We ran r2SCAN on Mg2YSbO6 [R3] (+2.4% shear strain between [0001] and [1-100]) and found that its calculated bandgap is 4.17 eV. We ran r2SCAN on Ga₂Al₆P₆BiSb [Cm, #8] and found that its calculated bandgap is 0.00 eV. When CaMg5Se6 [C2/m] (-0.8% biaxial strain in the (100) plane) is calculated with HSE06, the calculated bandgap is 3.04 eV. We ran r2SCAN on Ir4As4Te3Se [R3] and found that its calculated bandgap is 1.04 eV. We ran HSE06 on Sn₂Zn₂SeTe₃ [P3m1, #156] and found that its calculated bandgap is 0.96 eV. When GaVS₄ [Pnc2, #30] is calculated with HSE06 (remark: doubtful: this method may have relaxed the cell to another structure than the given one), the calculated bandgap is 0.63 eV. We ran HSE06 on CuZnS₂O₈ [C2/m, #12] and found that its calculated bandgap is 3.15 eV. We ran HSE06 on scheelite-type rubidium perrhenate (+3% biaxial strain in (100), no Poisson relaxation) and found that its calculated bandgap is 5.85 eV. We ran r2SCAN on Pb₃HgS₃Se [R3m, #160] (remark: doubtful: the k-points may have missed a band edge, or a crossing of bands) and found that its calculated bandgap is 0.76 eV. We ran PBEsol+SOC on Mn₂Co₃Sn [P3̄m1, #164] and found that its calculated bandgap is 0.00 eV. We ran PBEsol+SOC on Pd₂Au₃In₃ [P6̄2m, #189] and found that its calculated bandgap is 0.00 eV. We ran r2SCAN on dibarium trisilicate (Ba₂Si₃O₈) [P2₁, #4] (biaxial ε_∥ = -1.5%, (001) plane) and found that its calculated bandgap is 5.26 eV.